DFT results

monoclinic Al2BiInS6 in C2/c, free carriers (electrons) | HSE06 + SOC | Seebeck coefficient at 600 K (doping 1e+18 per cm³) -628 μV/K | Seebeck coefficient at 600 K (doping 1e+19 per cm³) -430 μV/K | Seebeck coefficient at 600 K (doping 1e+20 per cm³) -238 μV/K | Seebeck coefficient at 600 K (doping 1e+21 per cm³) -75 μV/K
Ag2MnGeS4 in I-4 | r2SCAN and HSE06 (remark: signs depend on the cell's orientation) | piezoelectric strain coefficient (d14) 18.4 pC/N | piezoelectric strain coefficient (d15) -2.2 pC/N | piezoelectric strain coefficient (d31) -1.3 pC/N | piezoelectric strain coefficient (d36) 5.1 pC/N
rhombohedral CaO6Sc2Zr in R3 | r2SCAN (remark: signs depend on the cell's orientation) | piezoelectric stress coefficient (e11) -0.24 C/m² | piezoelectric stress coefficient (e14) 0.05 C/m² | piezoelectric stress coefficient (e15) 0.18 C/m² | piezoelectric stress coefficient (e22) 0.04 C/m² | piezoelectric stress coefficient (e31) 0.14 C/m² | piezoelectric stress coefficient (e33) 0.86 C/m²
triclinic BaF8MgZn2 in P-1, hole carriers | HSE06 + SOC | Seebeck coefficient at 300 K (doping 1e+18 per cm³) 722 μV/K | Seebeck coefficient at 300 K (doping 1e+19 per cm³) 524 μV/K | Seebeck coefficient at 300 K (doping 1e+20 per cm³) 329 μV/K | Seebeck coefficient at 300 K (doping 1e+21 per cm³) 156 μV/K
tetragonal GePd5Ti in P4/mmm | r2SCAN | resistivity at 300 K (a) 24 μΩ cm | resistivity at 300 K (c) 24 μΩ cm
trigonal CeLi2P2 in P-3m1, calculated at 600 K | r2SCAN | lattice thermal conductivity 4.4 W/(m K) | isotopically pure lattice thermal conductivity 4.4 W/(m K) | lattice thermal conductivity in 100 nm grains 2.9 W/(m K) | lattice thermal diffusivity 2.2 mm²/s | isochoric heat capacity 2.02 MJ/(m³ K) | heat capacity weighted anharmonic linewidth percent of frequency 3.0
Mg4NiO5 in C2/m, at 600 K | r2SCAN+U | lattice thermal conductivity 12 W/(m K) | isotopically pure lattice thermal conductivity 12 W/(m K) | lattice thermal conductivity in 100 nm grains 8.1 W/(m K) | lattice thermal diffusivity 2.8 mm²/s | isochoric heat capacity 4.15 MJ/(m³ K) | heat capacity weighted anharmonic linewidth percent of frequency 2.2
orthorhombic Ba2Cu2O5 in Pna21, calculated at 600 K | r2SCAN | lattice thermal conductivity 1.4 W/(m K) | isotopically pure lattice thermal conductivity 1.4 W/(m K) | lattice thermal conductivity in 100 nm grains 1.2 W/(m K) | lattice thermal diffusivity 0.59 mm²/s | isochoric heat capacity 2.31 MJ/(m³ K) | heat capacity weighted anharmonic linewidth percent of frequency 4.8
monoclinic MoO3 in Pc | r2SCAN | formation energy -2.05 eV/atom; vs expt.: MoO3 (Pnma): formation enthalpy = -180 kcal/mol
trigonal Al4C4Zr in P-3m1 | r2SCAN | highest mode slope 5.8 cm-1/GPa | highest mode Gruneisen parameter 1.23 | least Gruneisen parameter of modes from 50 cm-1 0.3 | bulk modulus 185 GPa
orthorhombic AlAs2NaRb2 in Ibam | r2SCAN+rVV10 | rms displacement along one axis at 0 K (Rb) 0.055 Å | rms displacement along one axis at 0 K (Na) 0.068 Å | rms displacement along one axis at 0 K (Al) 0.054 Å | rms displacement along one axis at 0 K (As) 0.046 Å
orthorhombic GeS2Sn in Pmc21 | r2SCAN+rVV10 and r2SCAN | elastic constant (C44) 25.7 GPa | elastic constant (C55) 27.1 GPa | elastic constant (C66) 39.1 GPa
monoclinic CuGe2P3 in Cc | r2SCAN | rms displacement along one axis at 0 K (Cu) 0.045 Å | rms displacement along one axis at 0 K (Ge) 0.040 Å | rms displacement along one axis at 0 K (P) 0.047 Å
monoclinic HgC4N2H4Cl2 in C2/m, hole carriers | HSE06 + SOC | Seebeck coefficient at 600 K (doping 1e+18 per cm³) 757 μV/K | Seebeck coefficient at 600 K (doping 1e+19 per cm³) 559 μV/K | Seebeck coefficient at 600 K (doping 1e+20 per cm³) 363 μV/K | Seebeck coefficient at 600 K (doping 1e+21 per cm³) 180 μV/K
tetragonal Mn3Ni2 in P4/mmm, calculated at 600 K | r2SCAN | frequency below which heat is carried (50%) 129 cm-1 | frequency below which heat is carried (90%) 196 cm-1
monoclinic B4LaO12Sc3 in C2/c, calculated at 600 K | r2SCAN | median free path (heat carriers) 2.4 nm | median speed (heat carriers) 2.3 km/s | median lifetime (heat carriers) 1.0 ps